Na$_{2}$CoSnI$_{6}$ (R3) was studied in r²SCAN (remark: doubtful), where its B$_{0}$ equals 19 GPa.
Hg$_{5}$Zn$_{2}$Se$_{7}$ (I$\bar{4}$m2) was studied in PET-OMat-S (machine-learned potential), where its B$_{0}$ equals 44 GPa.